Calculated properties

PBEsol gives the (111) surface of L12 FePt₃ (space group No. 221) (4.5 Å slab) (remark: not the ground state) a ⟨d_NN⟩ of 2.609 Å, a film thickness (nucleus to nucleus) of 2.239 Å and a shortest nearest-neighbor distance of 2.609 Å.